Calculations on Ag(Pd) in CaMg8Pd4 intermetallic [No. 12] (1 in every 8 substituted) with DFT-HSE06 yield a DOS near EF (about ±0.4 eV) of 0.366 states/eV per atom.